Mg4ZnS5 (I4/m) | GGA-PBE | min. optical phonon freq. at Γ (imag. as negative): 32.01 cm^-1
CaZn2 (P6/mmm), +1% biaxial strain in the (0001) plane | r²SCAN | ε$_{zz}$ (z normal to the (0001) plane): -2.330 %